TiWPtCu in Pmmm | r2SCAN meta-GGA | enthalpy of formation: -0.23 eV atom⁻¹
ordered AlAs$_{0.4}$P$_{0.6}$ in R3m | SCAN+rVV10 | enthalpy of formation: -0.67 eV atom⁻¹
Mg$_{2}$SnPbS$_{2}$Se$_{2}$ in Cm | r2SCAN meta-GGA | enthalpy of formation: -1.00 eV atom⁻¹
YAgGa in P6$_{3}$/mmc | GGA-PBEsol | enthalpy of formation: -0.54 eV atom⁻¹
VIrCo in P63/mmc | HSE06 hybrid DFT | enthalpy of formation: -0.20 eV atom⁻¹
Ga3AlP3As in Amm2 | PET-OMAD-S (machine-learned potential) | enthalpy of formation: -0.41 eV atom⁻¹
CuNiSi$_{4}$ in R-3m | HSE06 hybrid DFT | enthalpy of formation: 0.00 eV atom⁻¹
Pb$_{3}$S$_{2}$Se in P-3m1 | DFT-LDA | enthalpy of formation: -0.67 eV atom⁻¹
VRu$_{3}$ in P6$_{3}$/mmc | HSE06 hybrid DFT (remark: doubtful: it includes the strain energy of another functional's geometry) | enthalpy of formation: -0.13 eV atom⁻¹
LaYPdZn in F-43m | HSE06 hybrid DFT | enthalpy of formation: -0.62 eV atom⁻¹
Hf$_{3}$Zn$_{2}$In in P4/mmm | LAK | enthalpy of formation: -0.13 eV atom⁻¹
MnHgS2 in Pmc21 | GGA-PBEsol (remark: not the ground state) | enthalpy of formation: -0.31 eV atom⁻¹
ordered Hg$_{0.75}$Zn$_{0.25}$Se$_{0.25}$Te$_{0.75}$ in Cm | MACE-MPA-0 (machine-learned potential) | enthalpy of formation: -0.27 eV atom⁻¹
HfGa2Al3 in P-4m2 | r2SCAN+SOC | enthalpy of formation: -0.23 eV atom⁻¹
Na$_{2}$SrPbBr$_{6}$ in R3 | SCAN (remark: doubtful: it includes the strain energy of another functional's geometry) | enthalpy of formation: -1.83 eV atom⁻¹
LiRuSb2O6 in R3 | DFT-LDA (remark: doubtful: it relaxed to a cell whose proportions differ from the given one's by over 8%) | enthalpy of formation: -1.58 eV atom⁻¹